Computed values

| crystal | system | method | remark | result |
|---|---|---|---|---|
| amorphous Co65Ni20P15 | - | r2SCAN | a learned potential made the glass; some cells are partly ordered; this method failed its lab check | vibrational thermal conductivity at 300 K 0.90 W/(m K) |
| Al$_{40}$O$_{60}$ glass | Ca$_{\mathrm{i}}$ defect, mean over sites | HSE06 | this method failed its lab check; a learned potential made the glass; the carrier often lies away from the defect | transition level above valence band (+2/+1) 4.78 eV; transition level below conduction band (+2/+1) 0.68 eV; transition level above valence band (+2/0) 4.62 eV; transition level below conduction band (+2/0) 0.84 eV |
| non-crystalline Fe$_{67}$Zr$_{15}$Si$_{12}$Cu$_{6}$ | - | r2SCAN | a learned potential made the glass; some cells are partly ordered; this method failed its lab check | vibrational thermal conductivity at 300 K 0.75 W/(m K) |
| non-crystalline Co$_{40}$Fe$_{40}$Hf$_{20}$ | - | r2SCAN | a learned potential made the glass; some cells are partly ordered | density 10.2 g/cm³ |